First-principles data

HSE06 gives NiCo₂Ru(112̄0) (#160) (5.1 Å thick film) (remark: doubtful: it includes the strain energy of another functional's geometry) a surface energy per unit area of 2.09 J/m². PBEsol predicts that AlAgSe₂(112̄0) (#166) (5.6 Å thick film) has a surface energy per unit area of 0.47 J/m². WC predicts that SnZnF₆(101̄0) (#148) (7.6 Å thick film) has a surface energy per unit area of 0.77 J/m². HSE06 predicts that Zr₅CN₄(010) (#71) (6.9 Å thick film) (remark: doubtful: it includes the strain energy of another functional's geometry) has a surface energy per unit area of 1.55 J/m². HSE06 predicts that the (110) surface of Ti4RuFe3 (P4/mmm) (10.4 Å film) (remark: doubtful: it includes the strain energy of another functional's geometry) has a surface energy per unit area of 3.22 J/m². HSE06 gives the (101) surface of BaRh2B2 (I4/mmm) (3.7 Å film) (remark: doubtful: it includes the strain energy of another functional's geometry) a surface energy per unit area of 1.42 J/m². HSE06 gives the (100) surface of BaNi2SnSb (P4/nmm) (4.5 Å film) (remark: doubtful: it includes the strain energy of another functional's geometry) a surface energy per unit area of 0.70 J/m². EAM (force field) predicts that Ni₅PtCo(112̄0) (#160) (5.1 Å thick film) has a surface energy per unit area of 2.20 J/m². PET-OMAD-S (machine-learned potential) predicts that Ge₂Si₇C(112̄0) (#160) (5.6 Å thick film) has a surface energy per unit area of 1.02 J/m². r2SCAN gives the (11-20) surface of Cd4HgS2Se3 (R3m) (6.4 Å film) a surface energy per unit area of 0.38 J/m². SevenNet-l3i5 (machine-learned potential) predicts that CuGdO₂(112̄0) (#166) (3.6 Å thick film) has a surface energy per unit area of 0.71 J/m². PET-OMAD-S (machine-learned potential) gives the (100) surface of KSnBr3 (Cmcm) (6.4 Å film) a surface energy per unit area of 0.21 J/m². PBEsol gives the (110) surface of TiCoAgAl (P4mm) (4.0 Å film) a surface energy per unit area of 1.66 J/m². r2SCAN predicts that W₂B₃(100) (#44) (4.5 Å thick film) has a surface energy per unit area of 3.64 J/m². PBEsol predicts that RhIrW₂(100) (#139) (3.9 Å thick film) has a surface energy per unit area of 3.38 J/m². r2SCAN+SOC predicts that CuHfSc₂(110) (#123) (4.4 Å thick film) (remark: doubtful: it includes the strain energy of another functional's geometry) has a surface energy per unit area of 1.29 J/m².